With DFT (PBEsol), we obtain for CaO₂ (C2/c, monoclinic) a lowest zone-center optical phonon frequency (negative if imaginary) of 166.9 cm-1, a lattice thermal conductivity at 300 K, averaged over x, y and z of 12.02 W/(m K) and a Tr(κ_L)/3 at 300 K with zero isotopic mass variance of 12.19 W/(m K).
With MS1, we obtain for Mg₄SiGeO₈ (F-43m, cubic) a theoretical energy band gap of 4.6 eV.
Calculations on MgSnO₃ (P2₁/m, monoclinic) (-1.5% (001) biaxial strain) with MACE-MPA-0+D3(BJ) (machine-learned potential) yield a volume per atom of 14 Å3/atom.
Calculations on NiAlGe (F-43m, cubic) (under 8 GPa) with hybrid DFT (HSE06) (remark: without LO-TO splitting) yield a highest Γ-point phonon frequency of 321 cm-1.
With HISS, we obtain for Sn4Zn2S3Se3 (P3m1) an electron band mass of 0.92 m_e.
Calculations on Y₃Zn (P4/mmm, tetragonal) with DFT (PBEsol) yield a formation energy from the elements of -0.2 eV per atom.
Calculations on V₂In (I4/mmm, tetragonal) with HSEsol yield a theoretical energy band gap of 0.0 eV.
With DFT-LDA, we obtain for Mg2Hf5Zr3Zn2 (Imm2) (remark: doubtful: it includes the strain energy of another functional's geometry) a formation energy from the elements of -0.1 eV per atom.
Calculations on RbCsMgBrCl₃ (I4mm, tetragonal) with vdW-DF2 (remark: doubtful) yield a hole effective mass m_h* harmonically averaged over directions of 3.040 m_e.
With LAK, we obtain for Ti₃Ta₂NbW₃Al₃ (Imm2, orthorhombic) (remark: doubtful: it includes the strain energy of another functional's geometry) a formation energy from the elements of -0.2 eV per atom.
With hybrid DFT (HSE06), we obtain for Au2B (P63/mmc) a lowest zone-center optical phonon frequency (negative if imaginary) of 41.25 cm-1.
With DFT (PBEsol), we obtain for Hg₄Se₃S (Amm2, orthorhombic) a volume per atom of 29 Å3/atom.